{"compound": "monoclinic Cu2ZnGeSTe3", "space_group": "Cm", "method": "EV93", "electronic density of states near the Fermi level (within about 0.2 eV) [states/eV per atom]": 0.036}
{"compound": "monoclinic CsRbPdSe2", "space_group": "C2/m", "system": "C2/m ordered phase, 43% dissimilar pairs", "method": "r²SCAN+SOC", "remark": "doubtful: it includes the strain energy of another functional's geometry", "ΔHf [eV/atom]": -1.1}